DFT results

vacant O site near the boundary between Al2O3 and Al0.25Ga0.75N(0001), 3.6 Å into the amorphous Al2O3 from interface 1, the Ga face, (0001), of Al0.25Ga0.75N against Al2O3, at a site bonded to 3 Al by HISS (remark: one site in one model; a metastable level in HSE06; includes a wider rearrangement of the stack; not converged with the cell's size; a lower structure may be missing; the same calculation in HSE06 missed its lab check) → trap energy ET − EV for the +2/+1 transition, with respect to the Al0.25Ga0.75N valence band 3.68 eV
interstitial H near the interface of Si3N4 on the polar faces of Al0.25Ga0.75N, 5.4 Å into the amorphous Si3N4 from interface 2, the N face, (000-1), of Al0.25Ga0.75N against Si3N4, bonded to 1 N at charge +1, bonded to 1 Si at charge -1 by HISS (remark: one site in one model; not converged with the cell's size; the same calculation in HSE06 missed its lab check) → trap energy ET − EV for the +1/-1 transition, with respect to the Al0.25Ga0.75N valence band 3.77 eV